* one Fe atom on suspended single-layer 1H-MoS₂ with a pair of neighbouring V_S in the upper face, adsorbed from above: r²SCAN+rVV10 Fe Bader charge 0.45 e, Hirshfeld magnetic moment of Fe 2.97 μB, net magnetic moment (spin) 2 μB, r_min(Fe–Mo) 2.42 Å, r_min(Fe–S) 2.50 Å
* bare (111)-oriented Cu, band of the symmetric C-H stretch of CH3 bonded to C (one mode per cell) at the reacting site after the step EtSH → SEt* + H* (EtSH dissociates at a bond to H), 0.9 nm² surface cell: r²SCAN+rVV10 (remark: such values missed their lab check in r2SCAN+rVV10; the product may have lower forms) harmonic vibrational frequency 2986 1/cm, anharmonic wavenumber estimated from a Morse potential 2857 1/cm, harmonic vibrational frequency upon H-to-D isotopic substitution 2149 1/cm
* cleavage of the Ti–O bond by HCl in water for the Ti(OH)₂F-OTi(OH)₃ cluster model of TiO₂, 3 more waters included explicitly, 1 mol dm⁻³ etchant with its components already associated, metal first takes up the new ligand: LC-ωPBE-D3(BJ)/SMD//B3LYP-D4 (remark: this method missed its lab check; includes the metal's uptake of water; the metal may hold too few waters; forms with a further bridge, which can be much lower, were left out) Gibbs free energy of the product complex relative to the separated reactants at 25 °C 0.4 kJ mol⁻¹
* Si vacancy close to the interface of a Si₀.₇₅Ge₀.₂₅ epilayer pseudomorphically strained to Si(001), 7.5 Å into the Si from interface 1, at a site bonded to 4 Si, Fermi level at the VBM of Si0.75Ge0.25, against Si: HSE06 (remark: one site in one model; not checked against measurements) ΔE_f, charge state +2 4.49 eV, ΔE_f, charge state +1 4.32 eV, ΔE_f, charge state 0 4.22 eV, ΔE_f, charge state -1 4.69 eV, ΔE_f, charge state -2 5.31 eV
* the reaction TiI4* + SiI3* → TiI3* + SiI4* on Si-terminated C49-TiSi2(021) (axes a < c < b): harmonic transition-state theory on rev-vdW-DF2 (remark: this method missed its lab check on barriers; the surface itself rearranges; an adsorbate has partly split; close to its periodic image, so may depend on the cell's size; further bonds break past the saddle) log10(k_f/s⁻¹) at 200 °C, per site at unit coverages 1.7, log10(k_f/s⁻¹) at 300 °C, per site at unit coverages 3.8, log10(k_f/s⁻¹) at 400 °C, per site at unit coverages 5.3
* Mo/β-Mo₂N(001) (single adatom, clean surface): r²SCAN+rVV10 (remark: this method missed its lab check on metal adatoms; the adatom is metastable, as it's lower once it enters or rearranges the surface; the slab's magnetism may be an artefact) adsorption energy referenced to the isolated gas-phase atom (negative if bound) -3.607 eV
* amorphous mixed oxide of indium, gallium and zinc in the atomic proportions 1:2:1, O atom (bonded to 1 In and 3 Ga at 1.86 to 2.25 Å), no defects, quench #3: LAK on r²SCAN geometries (remark: such values missed their lab check; a learned potential made the glass) C_Q(¹⁷O) 4.28 MHz
* Ru(C₂H₅)(CO)₂* dissociation into Ru(CO)₂* and C₂H₅* on Ru(0001): r²SCAN+rVV10//rev-vdW-DF2 (remark: this method puts whole depositions too far uphill) reaction energy with each species adsorbed separately -0.12 eV
* InGaZnO₄ (P2/m), oxygen–indium divacancy (V_O–V_In), ordered-cation model, In site coordinated by 6 O at 2.19 Å on average and O site by 3 In and 1 Zn at 2.12 Å on average, total magnetization 1 μB (q = 0) and 0 μB (q = -1): r2SCAN (remark: from an extrapolated curve; such values missed their lab check) lattice relaxation energy in charge state 0, starting from the relaxed structure of charge state -1 0.47 eV, S_HR in charge state 0, from the geometry of charge state -1 12
* adsorbate-free α-Al₂O₃(0001), etch step *AlF + HF(g) → *AlF-F + H (on 1 O) (HF splitting its H-F bond; once the site has reacted with 1 HF), 1.37 nm² supercell: r²SCAN+rVV10 (remark: not checked against measurements) E_ads before reaction (negative = bound) -0.74 eV, ΔE_rxn (separated reactants → product) -0.44 eV, reaction energy of the same dissociation from separated reactants to the lowest-energy product found (bonding may differ from the equation) -0.86 eV
* bcc Mo(110) / one sheet of graphene / fcc Cu(111) junction, stacking order bottom→top, 7:9:9 surface-cell matching, strains up to 2.4%, each layer's close-packed direction rotated by 6°, then 0°, relative to the one beneath, sheet aligned by its zigzag rows: PBEsol + Landauer transport (remark: the same calculation in r2SCAN missed its lab check on sharp joins of pure metals; an idealized interface) RA 3.23 fΩ m², mean electron reflection probability for incidence from the lower Mo 79.9 %, electron reflection coefficient R (mean), top Cu side incidence 78.2 %, Landauer conductance divided by cross-sectional area 0.2448 ×10¹⁵ S/m²
* methylated amorphous SiO₂ with 2.8 Si-CH₃/nm² and 1.4 OH/nm² (model of SiOCH), 3-hexyne adsorbed, surface cell area 1.45 nm²: ωB97M-V//r²SCAN+rVV10 (remark: not checked against measurements; one patch of a glass that a learned potential made; the slab may have a lower form) molecular adsorption energy (negative if bound) -0.79 eV
* the reaction SiI3CH3* → SiI2CH3* + I* on Si-terminated TiSi(210) (axes b < c < a): harmonic transition-state theory on r²SCAN+rVV10//rev-vdW-DF2 (remark: the same calculation in rev-vdW-DF2 missed its lab check on barriers; an adsorbate has partly split; the saddle is mainly another motion than the bond's breaking) decadic logarithm of the forward rate coefficient in s⁻¹ at 200 °C 12.0, decadic logarithm of the forward rate coefficient in s⁻¹ at 300 °C 12.0, decadic logarithm of the forward rate coefficient in s⁻¹ at 400 °C 12.1
* the reaction CH3O* → CH3* + O* on Si-terminated NiSi2(111): optB88-vdW//rev-vdW-DF2 (remark: not checked against measurements) reaction energy with each species adsorbed separately -0.24 eV
* 4H-SiC(112̄0) with adsorbed H covering the rest of the surface, band of the bend of SiH bonded to three C (the highest in wavenumber of 3 such; one mode per cell) at the reacting site after the step SiH4(g) → SiH3* + H* (at two bonded surface atoms (bare Si and bare C)), 1.1 nm² surface cell: r²SCAN+rVV10 (remark: the product may have lower forms) portion of the band attributable to the stated motion 66 %
* non-polar orthorhombic (Pbcn) HfO2 with Zr on 50% of the cation sites, with the dopants filling adjacent cation planes in turn, normal to the polar phase's b axis, Hf₁₆Zr₁₆O₆₄ supercell, cell shape and volume relaxed to zero stress: r²SCAN+rVV10 mean Bader charge on Zr atoms 2.71 e, mean Bader charge on Hf atoms 2.74 e, mean Bader charge on O atoms -1.36 e